crystal & space group & functional & excess enthalpy over a mechanical mixture of Cm SnGeBi4Te8 and Cm SnGeSb4Te8 [meV atom⁻¹] \\
\hline
SnGeBi3SbTe8 & Cm & PBE+D3(BJ) & 0.808 \\